DFT results

HSEsol run on Cd3Zn5S8 (space group P3m1), +1% axial strain in the [1-100] direction finished: calculated lowest direct band-gap energy E_dir = 2.191 eV
DFT (PBEsol) run on YScAlN3 (space group P3m1) finished: calculated lowest direct band-gap energy E_dir = 1.399 eV